First-principles data

According to r²SCAN+U with the gap of HSE06, with independent particles, BaNi4O8 (R-3m) has an imaginary part of the film's refractive index at 365 nm of 0.87 and a refractive index n of the film at 365 nm of 3.15.
At the r²SCAN with the gap of HSE06, with independent particles level, YTaRhIrSb2 (I212121) shows an imaginary part of the film's refractive index at 365 nm of 2.92 and a refractive index n of the film at 365 nm of 4.00.
At the r²SCAN+U, with independent particles level, Nb11VO12 (I4/mmm) shows an imaginary part of the film's refractive index at 365 nm of 2.38 and a refractive index n of the film at 365 nm of 1.85.
According to r²SCAN, with independent particles, W2CuGaAl4 (P-4m2) has an imaginary part of the film's refractive index at 365 nm of 2.72 and a refractive index n of the film at 365 nm of 4.20.
At the r²SCAN with the gap of HSE06, with independent particles level, Li8Ag4BiSb3 (P-43m) shows an imaginary part of the film's refractive index at 365 nm of 2.58 and a refractive index n of the film at 365 nm of 4.22.
According to r²SCAN, with independent particles, NpB12 (Fm-3m) has an imaginary part of the film's refractive index at 365 nm of 2.34 and a refractive index n of the film at 365 nm of 2.31.
At the r²SCAN+rVV10 with the gap of HSE06, with independent particles level, PdAsSe (Pbcn) shows an imaginary part of the film's refractive index at 365 nm of 2.22 and a refractive index n of the film at 365 nm of 3.48.
At the r²SCAN, with independent particles level, W2B (I4/mcm) shows an imaginary part of the film's refractive index at 365 nm of 2.66 and a refractive index n of the film at 365 nm of 3.33.